Simulation summary

Compound & Space group & Theory & Result \\
\hline
Cd2Zn2SSe3 & R3m & PET-OMAD-S (machine-learned potential) & frequency of the lowest Γ-point optical mode (negative values denote imaginary frequencies) 29.14 1/cm \\
Ni$_{5}$BiIn$_{9}$ & P31m & PET-OMat-S (machine-learned potential) & frequency of the lowest Γ-point optical mode (negative values denote imaginary frequencies) 25.69 1/cm \\
Ta$_{3}$PtS$_{4}$Te$_{4}$ & R3m & MACE-MPA-0 (machine-learned potential) & frequency of the lowest Γ-point optical mode (negative values denote imaginary frequencies) 41.86 1/cm \\
ordered Mg$_{0.75}$Hg$_{0.25}$S & P$\bar{4}$3m & DFT-PBEsol & frequency of the lowest Γ-point optical mode (negative values denote imaginary frequencies) 54.86 1/cm \\
Ti4CrN5 & R-3m & PET-OMat-S (machine-learned potential) & frequency of the lowest Γ-point optical mode (negative values denote imaginary frequencies) 116.5 1/cm \\
FeNiAl$_{2}$ & P4/mmm & DFT-r2SCAN & frequency of the lowest Γ-point optical mode (negative values denote imaginary frequencies) 203.5 1/cm \\
SrCu$_{2}$PbSb$_{2}$ & P$\bar{3}$m1 & PET-MAD-S 1.6 (machine-learned potential) & frequency of the lowest Γ-point optical mode (negative values denote imaginary frequencies) 33.20 1/cm \\
Mg2Pd & Fm-3m & EAM (force field) & frequency of the lowest Γ-point optical mode (negative values denote imaginary frequencies) 210.4 1/cm \\
CrMn$_{2}$Fe & Fm$\bar{3}$m & MEAM (force field) & frequency of the lowest Γ-point optical mode (negative values denote imaginary frequencies) 203.3 1/cm \\
La$_{3}$TeO$_{3}$ & R$\bar{3}$ & SevenNet-l3i5 (machine-learned potential) & frequency of the lowest Γ-point optical mode (negative values denote imaginary frequencies) 81.06 1/cm \\
Ga$_{5}$BN$_{5}$P & Cm & PET-MAD-S 1.6 (machine-learned potential) & frequency of the lowest Γ-point optical mode (negative values denote imaginary frequencies) -307.8 1/cm \\
Cs$_{2}$Rb$_{2}$HgSb$_{2}$ & R$\bar{3}$m & PET-MAD-S 1.6 (machine-learned potential) & frequency of the lowest Γ-point optical mode (negative values denote imaginary frequencies) 15.16 1/cm \\
SrNa2S2 & P-3m1 & DFT-PBEsol & frequency of the lowest Γ-point optical mode (negative values denote imaginary frequencies) 123.6 1/cm; average high-frequency dielectric constant 4.074; long-wavelength refractive index n$_{∞}$ averaged over polarisation directions 2.018; Δn (n$_{e}$ − n$_{o}$) -0.034 \\
LiAlSnPbO$_{6}$ & R3 & MACE-MPA-0 (machine-learned potential) & frequency of the lowest Γ-point optical mode (negative values denote imaginary frequencies) 151.9 1/cm \\
Na$_{3}$Ba$_{3}$Sb$_{2}$Bi & P$\bar{6}$2m & DFT-PBEsol & frequency of the lowest Γ-point optical mode (negative values denote imaginary frequencies) 59.09 1/cm \\
Ti2VAu & P42/mmc & PET-OMat-S (machine-learned potential) & frequency of the lowest Γ-point optical mode (negative values denote imaginary frequencies) 97.20 1/cm \\